DFT results

compound; symmetry; case; theory; smallest ħω of the three localized O modes in a rigid host lattice [meV]; second-lowest of the three local vibrational mode energies of O (host atoms fixed) [meV]; highest vibrational mode energy ħω of O (host atoms fixed) [meV]
VSi2; P6222; O trapped at a vacancy of Si, O next to 1 Si and 2 V; DFT (r2SCAN); 39; 62; 72